LDA against the same mixture run on orthorhombic LiNiN in Pmc2₁, #26, compare: mixture finished: energy above the competing phase assemblage in the local-density approximation = 107 meV/atom
LDA against the same mixture relaxed again run on Lu5W2N5 in I4/mmm, compare: mixture finished: energy above the competing phase assemblage in the local-density approximation = 59 meV/atom
LDA against the same mixture relaxed again run on orthorhombic SnSO₄ (tin(II) sulfate) in Pnma, #62, compare: mixture finished: energy above the competing phase assemblage in the local-density approximation = -4 meV/atom
LDA against the same mixture relaxed again run on trigonal Li₉Co₈Al₁₉ in P3̄1m, #162, compare: mixture finished: energy above the competing phase assemblage in the local-density approximation = 16 meV/atom